{"formula": "α-cristobalite SiO2(101) with 4.9 single Si-OH groups per nm²", "case": "reaction W(CO)6 → W(CO)5* + CO (neutral ligand's displacement), 1.63 nm² cell", "xc": "RPBE//r²SCAN+rVV10", "remark": "not checked against measurements", "adsorption energy of the reactant before it reacts (negative values mean binding) [eV]": 0.30, "energy of reaction between isolated reactants and isolated products [eV]": 1.23, "ΔE_rxn from the separated reactants to the adsorbed products, prior to desorption [eV]": 1.29, "energy cost of desorbing the gaseous product from the surface [eV]": -0.05}
{"formula": "Si(111):H (one H per top-layer Si)", "case": "reaction Si-H* + Si2Cl6 → Si-Si(SiCl3)Cl2* + HCl (ligand exchange on a hydrogen-ended surface; SiCl3 = trichlorosilyl), 1.15 nm² cell", "xc": "r²SCAN+rVV10", "remark": "not checked against measurements", "ΔE_ads of the pre-reaction complex (negative when bound) [eV]": -0.34, "E(separated products) − E(separated reactants) [eV]": 0.55, "energy of the adsorbed products relative to the separated reactants, prior to desorption [eV]": 0.35, "ΔE for desorption of the volatile product [eV]": 0.20}